GGA-PBEsol gives hexagonal Y-Rh-Pd-In compound Y₃Rh₂PdIn₃ in P6̄2m a mean density of states in a window of roughly ±0.2 eV centred on EF of 0.593 states/eV per atom.